formula	space group	case	method	remark	result
amorphous In-Ga-Zn oxide (In:Ga:Zn = 2:3:1)	-	nearest metal to an H on metal at an O vacancy holding one H (charge +1)	LAK on r2SCAN geometries	such values missed their lab check; a learned potential made the glass; some sites include a lasting rearrangement of the glass	size of the quadrupole coupling C_Q of ⁷¹Ga (mean over 6 sites where that is Ga) 19.1 MHz; size of the quadrupole coupling C_Q of ⁷¹Ga (lowest of 6 sites where that is Ga) 13.7 MHz; size of the quadrupole coupling C_Q of ⁷¹Ga (highest of 6 sites where that is Ga) 27.9 MHz; scatter (1σ) of the size of the quadrupole coupling C_Q of ⁷¹Ga (over 6 sites where that is Ga) 5.6 MHz
the aqueous conversion of [Fe(C4H5O4)(OH)(H2O)4]⁺ (octahedral, sextet, ligand bound by 1 carboxyl O, protonated at carboxyl O) to [Fe(C4H5O4)(OH)(H2O)3]⁺ (octahedral, sextet, ligand bound by 2 carboxyl O, protonated at carboxyl O)	-	balanced by liquid water; ligand, in any protonation state: succinate	PBE0-D3(BJ)/SMD//B3LYP-D4 with no outer waters	not checked against measurements	standard Gibbs energy change at 25 °C 5.7 kJ/mol
gas-phase ion-pair formation e⁻ + W(OMe)3 → W(OMe)2⁺ + OCH3⁻ + e⁻	-	-	ωB97M-V//ωB97X-D3(BJ)	not checked against measurements	thermochemical threshold energy at 0 K 8.77 eV
beta-Si3N4	P63/m	Cr on Si's site, in its lowest form at each charge	HSE06	the supercell may bias an open shell's anisotropy; not checked against measurements	lowest principal value of the elastic dipole (positive if it expands the crystal) (charge 0) 4.8 eV; middle principal value of the elastic dipole (positive if it expands the crystal) (charge 0) 8.0 eV; highest principal value of the elastic dipole (positive if it expands the crystal) (charge 0) 9.4 eV
methylated amorphous SiO2 (a model of SiOCH), with 2.8 Si-CH3 and 1.4 OH per nm²	-	reaction HCOOH → O2CH* + H* (by O-H scission, opening one of the surface's Si-O bonds), 1.45 nm² cell, gas at 10 Pa	transition-state theory on optB88-vdW//r2SCAN+rVV10	r2SCAN+rVV10 missed its lab check on sticking probabilities; one patch of a glass that a learned potential made; the slab may have a lower form; with estimated vibrations	log10 of the rate constant of the reaction from the adsorbed state in s⁻¹ (250 °C) -4.2
a-Al2O3 with a surface OH coverage of 7.2 per nm²	-	reaction O-H* + Si(nPr)Cl3 → O-Si(nPr)Cl2* + HCl (Si(nPr)Cl3 = trichloro(propyl)silane), cell footprint 1.11 nm², gas pressure set to 10 Pa	transition-state theory on optB88-vdW//r2SCAN+rVV10	not checked against measurements; one patch of a glass that a learned potential made; other bonds change too; the slab has a lower form	Arrhenius activation energy of desorption of the gaseous product (250 °C) 0.42 eV; log10 of the rate constant of desorption of the gaseous product in s⁻¹ (250 °C) 11.1
amorphous In-Ga-Zn-O (In:Ga:Zn = 3:2:1)	-	Ga atom (bonded to 4 O; 3.25 Å from the defect) at interstitial H (charge -1; as H on metal; nearest metals In at 1.7 Å, Zn at 2.8 Å, In at 3.1 Å, Ga at 3.2 Å and Ga at 3.2 Å)	LAK on r2SCAN geometries	such values missed their lab check; a learned potential made the glass; usually not the lowest form at this charge	quadrupole coupling C_Q of ⁷¹Ga -10.1 MHz
bare C54-TiSi2(001)	-	F atom (bonded to C; F-C 1.35 Å; one of 3 alike) of intact adsorbed hexafluoroacetylacetone (enol), coverage 0.64 per nm²	RPBE ΔSCF on r2SCAN+rVV10 geometries	its lab check passed, but had no case like this; the thin slab distorts; the surface is metastable, as it has a lower form	core-level F 1s binding energy (from the Fermi level, calibrated to one measured line) 687.97 eV